Calculations on a nearest-neighbor F_{C}–Mg_{Si} pair in 4H-carborundum (4H polytype, charge 0, spin 1/2, on the hexagonal site of C and the quasi-cubic site of Si, about C1 symmetry, nucleus: Si with 4 C at 1.88 to 1.89 Å, 2.92 Å from the atom with the most spin) with HSE06 hybrid DFT (remark: this charge is never the stable one; the isotropic part lacks core polarization) yield a ²⁹Si Fermi contact term of -35.7 MHz and an anisotropic HF interaction constant b for ²⁹Si (defined by A∥ = a + 2b) of -2.46 MHz.